Simulation summary

the second intermediate in the aqueous cleavage of the Si-N bond of SiF3-N(CH3)2 (a cluster model of SiCN) by OH⁻, 3 further explicit waters, etchant at 1 mol/L, associative path; at this point: adduct
functional: ωB97M-V/SMD//B3LYP-D4
Wiberg bond index of the Si–N bond to the leaving group: 0.41
IAO partial charge of the central Si: 1.98 e
IAO partial charge of the leaving nitrogen atom: -0.49 e
WBI(Si–O, new bond): 0.83

aqueous species Y(NH2O)(H2O)6²⁺, distorted dodecahedral, singlet, ligand bound by 1 O on N and 1 amine N; ligand, in any protonation state: hydroxylamine
functional: B3LYP-D4/C-PCM with no outer waters
maximum harmonic vibrational wavenumber: 3843 1/cm